r2SCAN-D4//ωB97X-D3(BJ) predicts that the gas-phase dissociative ionization e⁻ + Sb(NEtMe)2(OH) → Sb(NEtMe)2 + OH⁺ + 2 e⁻ (remark: not checked against measurements) has a thermochemical threshold energy at 0 K of 16.54 eV. rev-vdW-DF2 gives a bilayer of PtSSe (S-Pt-Se from the bottom) midway between AbC AbC and AbC BcA stacking (sites lettered from the bottom, anions in capitals) (remark: not checked against measurements) an electrostatic potential step (vacuum above minus below) of 1188.0 mV. r²SCAN gives O interstitial near the amorphous HfO2/amorphous In2O3 interface (depth 6.8 Å in a-In2O3 from interface 1, q = +2: 1 In and 2 O neighbours, q = -2: 4 In neighbours, E_F = E_VBM(a-In2O3), referenced to gas-phase O2) (remark: one site in one model; includes a wider rearrangement of the stack; its depth differs with its charge; not checked against measurements) a formation energy (charge -2) of 3.40 eV. GGA-PBEsol predicts that the band of the Si-O stretch of OH bonded to Si (mixed with the bend of OH bonded to Si; the lower in wavenumber of 2 such; one mode per cell) at the reacting site after the step O-MoCl4* + BEt3 → O-MoEtCl3* + BEt2Cl (earlier: MoCl5 binds at O-H and loses Cl as HCl) on SiO2(101) (α-cristobalite, 4.9 single silanols/nm²) (1.6 nm² supercell) (remark: such values missed their lab check in r2SCAN+rVV10; the product may have lower forms) has a harmonic wavenumber of 888 cm-1. r2SCAN ΔSCF on r2SCAN+rVV10 geometries predicts that a Cl atom (bonded to 3 Y of the surface) of reacted SiMe3Cl (split into C3H9Si (on O) and Cl (on Y)) on (111) facet of Y2O3 in the bixbyite structure, hydroxylated to 3.1 bridging OH per nm² (adsorbed at a surface density of 0.52 × 10¹⁴ per cm²) (remark: its lab check passed, but had no case like this; other products may be lower) has a core-level Cl 2p3/2 binding energy (from the vacuum level of the adsorbate-free surface, calibrated to one measured line) of 202.28 eV. HSE06 ΔSCF predicts that a C atom (bonded to 2 C at 1.64 to 1.65 Å and 1 Si at 1.82 Å; 0.7 Å from the defect's centre; 1.2 Å into the 4H-SiC from the interface) at a Si vacancy (charge -2; 0.7 Å into the 4H-SiC from the interface) in a stack of heterostructure of SiO2 on 4H-SiC with (11-20) substrate orientation (remark: atoms' shifts narrowly missed their lab check; one small model of the interface; atoms move off their sites; not converged with the cell's size) has a core-level C 1s binding-energy shift (relative to the same atom without the defect) of -1.10 eV. HSE06 ΔSCF on r2SCAN+rVV10 geometries gives a C atom (in C6H18N3Sn; bonded to 3 H and N; C-N 1.48 Å; one of 2 alike) of reacted Sn(NMe2)4 (split into C6H18N3Sn (on In) and C2H6N (on P)) on clean InP(110) slab (adsorbed at a surface density of 0.68 × 10¹⁴ per cm²) (remark: its lab check passed, but had no case like this; other products may be lower) a core-level C 1s binding energy (from the vacuum level of the adsorbate-free surface, calibrated to one measured line) of 290.28 eV. r²SCAN predicts that an O atom (bonded to 1 Ga and 3 Zn; 2.84 Å from the defect) at an O vacancy (charge 0; the missing O was bonded to 1 Ga and 2 Zn; nearest metals Ga at 1.5 Å, Zn at 1.8 Å, Zn at 2.1 Å, Ga at 2.8 Å and Ga at 3.3 Å) in a-GaZnO (Ga:Zn = 1:1) (remark: such values missed their lab check; a learned potential made the glass) has a quadrupole coupling C_Q of ¹⁷O of 3.38 MHz and a field-gradient asymmetry η of 0.40. r²SCAN predicts that an excess helium atom in a-WN (in one cell, at the most stable site, with nearby atoms N 2.33, N 2.38, N 2.39, N 2.41, N 2.42, N 2.42, N 2.48, W 2.69, W 2.87, W 2.89, W 2.94, W 2.96, W 3.21, W 3.22 Å away) (remark: a learned potential made the glass) has a vibrational frequency of He in the fixed host (lowest of three modes) of 359 cm⁻¹, a vibrational frequency of He in the fixed host (middle of three modes) of 467 cm⁻¹ and a vibrational frequency of He in the fixed host (highest of three modes) of 516 cm⁻¹. r2SCAN+rVV10 predicts that TaCl5 adsorbed on 4H-SiC(0001), with one H on each top Si atom (coverage 1.02 per nm², intact) has a deformation energy of the surface of 0.00 eV, a deformation energy of the adsorbate of 0.00 eV, an interaction energy of the deformed adsorbate and surface of -0.34 eV, a nonlocal dispersion term of the adsorption energy of -0.29 eV, a zero-point energy change on adsorption of 0.01 eV and a highest harmonic wavenumber of the adsorbate of 409 cm-1. HSE06 on r2SCAN geometries gives an O atom (neighbours Ga at 1.93 Å (which has 4 O), Ga at 1.95 Å (3 O), Zn at 2.01 Å (4 O), In at 2.55 Å (6 O); 3.16 Å from the defect) at interstitial H (charge -1; as H on metal; nearest metals Ga at 1.6 Å, Ga at 1.9 Å, Zn at 3.1 Å, In at 3.1 Å and Ga at 3.4 Å) in a-InGaZnO (In:Ga:Zn = 2:1:2) (remark: such values missed their lab check; a learned potential made the glass; usually not the lowest form at this charge; includes a lasting rearrangement of the glass) a quadrupole coupling C_Q of ¹⁷O of 4.70 MHz and a field-gradient asymmetry η of 0.18. r2SCAN ΔSCF predicts that a Ga atom (neighbours O at 1.90, 1.93, 2.04, 2.05, 2.10 and 2.12 Å; nearest metal Ga at 2.87 Å; 2.66 Å from the defect) at interstitial H (charge +1; as a hydroxyl; nearest metals Ga at 2.3 Å, Ga at 2.6 Å, Ga at 2.7 Å, Ga at 2.7 Å and Ga at 2.9 Å) in amorphous-phase Ga2O3 (remark: not checked against measurements; a learned potential made the glass; without the cell's charged background, about 0.2 eV higher per unit of positive charge) has a core-level Ga 2p binding-energy shift (relative to its element's mean in the defect-free film) of 0.34 eV. DFT-LDA predicts that an NbOI2-type monolayer of NbOCl2 (at +4% strain along the halogen-bridged axis with the other axis held, uniform polarization reversal at fixed lattice) (remark: not checked against measurements) has a switching barrier of 0.62 meV per 8-atom cell. r2SCAN+rVV10 gives polar orthorhombic (Pca21) HfO2 with Y on 6.25% of the cation sites and compensating vacancies on 1.56% of the O sites ((111) film at -2% biaxial strain, one quasi-random Hf30Y2O63 cell, uniform polarization reversal with oxygen crossing the cation planes, through Pbcm) a mean travel of the anions relative to the cations of 0.677 Å and an effective charge of an anion over its travel of -2.03 e. harmonic transition-state theory on RPBE//rev-vdW-DF2 gives the loss of one H atom from adsorbed HCOOH to the Mo(321) surface, leaving HCOO* and H*, at a CH2CHCH2 precoverage of 2.7 per nm² (1.11 nm² surface supercell) (remark: any barrier to entering the layer is left out) a log10 of the reaction probability per collision from the gas (300 °C, if the layer doesn't block it) of -2.4. rev-vdW-DF2//r2SCAN+rVV10 predicts that the reaction NH3(g) + Cl* → NH2* + HCl(g) (exchange with a surface group; the molecule's H atom bonds to the surface group's Cl atom, and the rest of the molecule stays on the surface) at a surface Al atom on otherwise pristine AlN(11-20) surface (adsorbate on an adjacent N: H, cell area: 1.07 nm²) (remark: not checked against measurements) has an adsorption energy before reaction (negative if bound) of -1.73 eV and a reaction energy (from the separated reactants to the separated products) of 0.85 eV. r2SCAN+rVV10 gives the Pt interstitial (Pt_i) in sphalerite-type cadmium telluride (remark: the spin is unsure; a lower state may be missing) a unpaired electrons (charge +1) of 1, a unpaired electrons (charge 0) of 0.0 and a local moment on the Pt atom (charge +1, in its PAW sphere) of 0.28 μB. HSE predicts that a Co atom occupying a La lattice site (Co_La) in A-lanthanum oxide (charge 0, spin 2, about Cs symmetry, nucleus: O with 1 Co at 1.95 Å and 3 La at 2.35 to 2.36 Å, 1.95 Å from the atom with the most spin) has an isotropic ¹⁷O hyperfine coupling a of -13.7 MHz, an axial ¹⁷O hyperfine coupling b (A∥ = a + 2b) of -5.00 MHz, a quadrupole coupling eQVzz/h of ¹⁷O of -3.21 MHz, a field-gradient asymmetry η of 0.44, a net spin on the atom (in its Voronoi cell) of 0.165 electrons and a net s spin on the atom (in its PAW sphere) of 0.007 electrons. r²SCAN gives Hf on Si's site next to interstitial O in beta-Si3N4 (space group P63/m) (net spin 1 μB at charge -1 and 0 μB at charge -2, in a metastable form at charge -1) (remark: one charge is never the lowest (negative U); this method missed its lab check) a transition level above valence band (-1/-2) of 1.31 eV and a transition level below conduction band (-1/-2) of 3.68 eV. PBEsol on r2SCAN geometries gives dissolved Ta in Mo2C (space group Pbcn) (rich limits set by the pure elements or spontaneous vacancies, ignoring other compounds) (remark: not checked against measurements) an equilibrium activation energy of diffusion as an interstitial, from its most stable site (Mo-rich) of 7.67 eV and an equilibrium activation energy of diffusion as an interstitial, from its most stable site (C-rich) of 7.97 eV. r2SCAN+rVV10//rev-vdW-DF2 predicts that conversion of surface-bound cyclo[CH2CH2CHCHCH2CHCHCH] to cyclo[CCH2CH2CHCHCHCH2CH] by O adatoms, with OH* as co-product, on Ir(100) (remark: the same calculation in rev-vdW-DF2 missed its lab check) has an activation barrier from the separately adsorbed reactants of 0.67 eV. r2SCAN+rVV10 on rescaled r2SCAN geometries gives Ar trapped at a vacancy of Si in trimolybdenum silicide (Mo3Si) (space group Pm-3n) (remark: not checked against measurements; the small cell strains the interstitial, raising its energy) a log10 of the vacancies per host atom needed to trap half of the Ar (100 °C) of -94.5, a log10 of the vacancies per host atom needed to trap half of the Ar (400 °C) of -53.0 and a log10 of the vacancies per host atom needed to trap half of the Ar (800 °C) of -33.8. r2SCAN+rVV10 gives the etch step (*Si)GeH2Cl + H(g) → *Si• + GeH3Cl(g) (H• breaking the last Ge-Si back bond, from the Ge side) on Si(111):H (1 H per top Si) (1.15 nm² supercell) (remark: not checked against measurements) a reaction energy (from the separated reactants to the separated products) of -0.76 eV, a reaction energy (from the separated reactants to the adsorbed products, before desorption) of -1.00 eV and a desorption energy of the gaseous product of 0.24 eV. r²SCAN predicts that an In atom (bonded to 6 O at 2.12 to 2.30 Å) (the higher in coupling of 2 such) in a-InZnO (In:Zn = 2:1) (quenched structure 8, no defects) (remark: such values missed their lab check, which had only other elements; a learned potential made the glass) has a quadrupole coupling C_Q of ¹¹⁵In of 190 MHz and a field-gradient asymmetry η of 0.55. HISS gives Mo on In's site next to a vacancy of In in bixbyite In2O3 (space group Ia-3) (on the In site with 6 O neighbours at a mean 2.18 Å and the In site with 6 O neighbours at a mean 2.19 Å, net spin 1 μB at charge +1 and 0 μB at charge 0) (remark: one charge is never the lowest (negative U); such barriers missed their lab check, and real ones can be far lower) a classical capture barrier from the configuration-coordinate curves (electron capture at charge +1) of 0.08 eV and a Marcus capture barrier (electron capture at charge +1) of 0.09 eV. DD-PBE0 on HSE06 geometries gives a Co atom occupying a Si lattice site (Co_Si) in zinc-blende SiGe (an ordered alloy, charge 0, spin 1/2, about C3v symmetry, nucleus: Si with 4 Ge at 2.40 to 2.41 Å, 3.89 Å from the atom with the most spin, mean of 6 alike) (remark: may be spin-contaminated) a net spin on the atom (in its Voronoi cell) of -0.015 electrons. one-shot HSE06 on r2SCAN+rVV10 orbitals and geometries gives a free-standing (001) film of 6 cation layers cut from antipolar orthorhombic (Pbca) Hf0.5Zr0.5O2 (indexed on a 10.0 × 5.2 × 5.1 Å cell, Hf and Zr in alternate planes, bare, doped with 2 N for O and 1 O vacancy per 53 Å² cell, dopants in the outermost cation layer) (remark: not checked against measurements; includes a lasting rearrangement of the host; the k-mesh can miss a band edge) an ionisation energy (face near the dopants) of 7.34 eV, an ionisation energy (far face) of 7.05 eV, an electron affinity (face near the dopants) of 3.01 eV, an electron affinity (far face) of 2.71 eV and a calculated band gap (counting any surface states) of 4.34 eV. RPBE gives Ti migration along the Σ5 (310)[001] symmetric tilt grain boundary in fcc Al (remark: the same calculation in r2SCAN missed its lab check) a segregation energy from its most stable site in bulk Al (negative if bound) of -0.06 eV. r2SCAN+rVV10 predicts that cation-codoped polar orthorhombic Hf0.5Zr0.5O2 containing Zn (6.25% of cation sites) and W (6.25% of cation sites) (σ = 0, Hf14Zr14Zn2W2O64 SQS (one configuration), homogeneous P reversal through P4_2/nmc) (remark: not checked against measurements) has a switching barrier of 38.6 meV per formula unit, an energy of the reversed state relative to the start, with the dopants left in place of -4.0 meV per formula unit and a spontaneous polarization (half the charge switched along c) of 52.7 μC/cm². r²SCAN gives a C–Ge defect pair (C_Al–Ge_Al) in alpha-alumina (charge 0, C3 symmetry, local vibrational mode: the only one) (remark: its lab check passed, but had no case like this) an isotope shift of the harmonic wavenumber (¹³C in place of ¹²C at the defect's C) of -28.4 cm-1. r2SCAN+rVV10 predicts that a shorted capacitor of polar (Pca21) Hf0.5Zr0.5O2 (001) between O-ended RuO2(100) electrodes (8 cation planes thick, ordered alloy, rutile RuO2 strained to fit the film, abrupt single-domain model, polarization counted from cubic fluorite, with 1/2 O removed and 1/2 N added for each outermost cation at its top interface, polarized toward the top interface, at the interface that the polarization points away from) (remark: not checked against measurements; an electrode reconstructed; the film became distorted at an interface; the film reconstructed here) has a distance from the film's outermost cations to the electrode's first plane of 1.69 Å, a buckling of the electrode's first plane of 0.39 Å, a Bader charge of the nearer half of the electrode of -0.96 e/nm², a mean Bader charge of the film's outermost O of -1.07 e and a greatest height of the film's O beyond its outermost cations of 1.49 Å. RPBE on r2SCAN geometries gives a Be atom occupying a Si lattice site (Be_Si) in nickel disilicide (NiSi2) (space group Fm-3m) (element-rich limits at μ_i = μ_i(pure element) or where a vacancy formation energy reaches zero, other compounds neglected) (remark: not checked against measurements) a solution energy (Ni-rich, Be from bulk Be) of -0.91 eV and a solution energy (Si-rich, Be from bulk Be) of -0.44 eV.